According to r2SCAN+rVV10, Cr(CO)6 adsorbed on a free monolayer of MoS2 (coverage 0.72 per nm², intact) has a sum of the net atomic Bader charges over the adsorbate of -0.02 e and an adsorption-induced vacuum level shift of -0.02 eV. At the r2SCAN+rVV10 level, N2O adsorbate on a clean wurtzite ZnO(10-10) slab (undissociated, 0.75 molecules/nm²) shows a sum of the net atomic Bader charges over the adsorbate of 0.02 e and an adsorption-induced vacuum level shift of -0.32 eV. According to rev-vdW-DF2, Co(CH2CHCH)/CoSi2(111) (Si-terminated) has a Bader net charge Q_ads of -0.82 e, a work function shift on adsorption at 1 adsorbate per 1.12 nm² of -0.57 eV and a highest harmonic vibrational frequency of the adsorbate of 3101 cm^-1. At the r2SCAN+rVV10 level, adsorbed Si2H6 on alpha-quartz SiO2(0001), 9.7 geminal SiOH/nm² (undissociated, 0.70 molecules/nm²) (remark: some Bader basins are ill defined) shows a sum of the net atomic Bader charges over the adsorbate of 0.02 e. According to r2SCAN+rVV10, HfCl4 adsorbed on GaAs(100)-(2×2), ending in As-S pairs (coverage 0.78 per nm², intact) has a sum of the net atomic Bader charges over the adsorbate of -0.08 e and an adsorption-induced vacuum level shift of 0.32 eV. According to rev-vdW-DF2, SiOC(CH3)(CHC(CH3)(O)) on Co(0001) (remark: some starts fell apart, so it may be short-lived) has a Bader net charge Q_ads of -0.18 e, a work function shift on adsorption at 1 adsorbate per 0.85 nm² of -1.00 eV and a highest harmonic vibrational frequency of the adsorbate of 3051 cm^-1. At the r2SCAN+rVV10 level, CHF3 adsorption on TiN(111) carrying a complete O overlayer in the positions of the next N plane (undissociated, 1.08 molecules/nm²) (remark: an idealized termination) shows a sum of the net atomic Bader charges over the adsorbate of -0.01 e and a ΔWF on adsorption of 0.17 eV. According to rev-vdW-DF2, SiHCl2 adsorbed on Si-terminated tetragonal MoSi2(112) precovered with 16.9 Si per nm² (1.24 nm² cell) (remark: the surface itself rearranges; the layer rearranges into a lower form than its reference; the layer has a lower arrangement that the search missed) has a Bader net charge Q_ads of -0.21 e, an adsorption-induced work function shift Δφ of 0.08 eV and a highest harmonic vibrational frequency of the adsorbate of 2149 cm^-1. According to rev-vdW-DF2, the CH3C adsorbate on Ir(211) has a Bader net charge Q_ads of -0.25 e, a work function shift on adsorption at 1 adsorbate per 1.09 nm² of -0.39 eV and a highest harmonic vibrational frequency of the adsorbate of 2990 cm^-1. According to r2SCAN+rVV10, SiF4 adsorbed on fluorinated rutile TiO2(110), with 5.2 terminal F and 5.2 bridging F per nm² (coverage 0.87 per nm², intact) (remark: the surface is metastable, as it has a lower form) has a sum of the net atomic Bader charges over the adsorbate of 0.00 e and an adsorption-induced vacuum level shift of 0.03 eV. At the rev-vdW-DF2 level, PH2 adsorbed on Si-terminated Mo5Si3(110) shows a Bader net charge Q_ads of -0.28 e, a work function shift on adsorption at 1 adsorbate per 1.01 nm² of -0.26 eV and a highest harmonic vibrational frequency of the adsorbate of 2314 cm^-1. At the rev-vdW-DF2 level, Me-amd adsorbed on Al-terminated θ-CuAl2(001) (Me-amd: N,N'-dimethylacetamidinate) shows a Bader net charge Q_ads of -0.95 e, a work function shift on adsorption at 1 adsorbate per 1.46 nm² of -0.81 eV and a highest harmonic vibrational frequency of the adsorbate of 3066 cm^-1. At the rev-vdW-DF2 level, Ni(PF3)4 on Ni/Si-terminated NiSi(111) in the presence of preadsorbed silicon (2.6 × 10¹⁴ atoms/cm²) (cell cross-section 1.54 nm^2) shows a Bader net charge Q_ads of -0.11 e, an adsorption-induced work function shift Δφ of 0.02 eV and a highest harmonic vibrational frequency of the adsorbate of 889 cm^-1. At the rev-vdW-DF2 level, the BO adsorbate on the Al/Ni-terminated NiAl(110) facet shows a Bader net charge Q_ads of -0.82 e, a work function shift on adsorption at 1 adsorbate per 0.94 nm² of 0.18 eV and a highest harmonic vibrational frequency of the adsorbate of 1393 cm^-1. At the rev-vdW-DF2 level, CH3C(CH2)NH adsorbed on Cu(111) shows a Bader net charge Q_ads of -0.32 e, a work function shift on adsorption at 1 adsorbate per 0.9 nm² of -0.94 eV and a highest harmonic vibrational frequency of the adsorbate of 3372 cm^-1. At the rev-vdW-DF2 level, cyclic C(CH)CCHCHCH adsorbed on the Pt(111) surface shows a Bader net charge Q_ads of -0.14 e, a work function shift on adsorption at 1 adsorbate per 1.29 nm² of -0.79 eV and a highest harmonic vibrational frequency of the adsorbate of 3127 cm^-1.